{"formula": "Li2Ni3F8", "sg": "P4332", "xc": "HSE06", "calculated least direct gap [eV]": 6.09}
{"formula": "CoAl6Ge2", "sg": "P-62m", "xc": "r²SCAN+rVV10", "density [g/cm³]": 4.32, "energy above competing phases [meV/atom]": 57, "cohesive energy [eV/atom]": 4.06, "states at Fermi level [per eV per atom]": 0.17}
{"formula": "Zn3BeS4", "sg": "P-43m", "xc": "r2SCAN", "calculated band gap [eV]": 3.39}
{"formula": "CuMgInTe3", "sg": "#122", "xc": "HSE06", "calculated least direct gap [eV]": 1.46}
{"formula": "V3O7", "sg": "#15", "xc": "r²SCAN+U", "density [g/cm³]": 3.59, "energy above competing phases [meV/atom]": 1, "measured": "density = 3.58 g/cm³"}
{"formula": "NbICl3", "sg": "Immm", "case": "(031) surface", "xc": "r²SCAN+rVV10", "surface energy [J/m²]": 0.13}
{"formula": "Ca2Zn7Ga", "sg": "#38", "xc": "r2SCAN", "shear modulus [GPa]": 27, "Young's modulus [GPa]": 71}
{"formula": "LaMg6Sn2", "sg": "P4/mmm", "xc": "r2SCAN", "energy of formation [eV per atom]": -0.29}
{"formula": "Pd", "sg": "Fm-3m", "xc": "r²SCAN, with independent particles", "film's extinction coefficient k at 365 nm": 2.83, "film's refractive index n at 365 nm": 1.32}
{"formula": "Sc4GeTe4", "sg": "#76", "case": "temperature: 300", "xc": "r²SCAN+rVV10", "share of the heat-carrying phonons' scattering that is by four-phonon collisions at 300 K by the Boltzmann equation in r2SCAN [%]": 3.4, "free path beyond which half of the heat is carried at 300 K by the Boltzmann equation in r2SCAN [nm]": 92.1}
{"formula": "Co3(C2O4)(SeO3)2", "sg": "#12", "case": "gap: HSE06, wavelength: 193, thickness: 500", "xc": "r²SCAN+rVV10 with independent particles and HSE06's gap, at long wavelengths", "long-wave refractive index by independent particles": 1.90, "long-wave birefringence by independent particles": 0.180}
{"formula": "Gd3YO6", "sg": "#148", "xc": "r2SCAN", "energy of formation [eV per atom]": -3.75}